Computed values

Formula; System; Functional; Remark; Most stable charge state over the full Si bandgap [e]
Si dangling bond (backed by three O) with added SH near the interface of SiO2 on Si(001); depth in a-SiO2 = 3.1 Å, relative to interface 1; HISS; "one site in one model; shallow levels aren't counted; a lower structure may be missing"; 0.00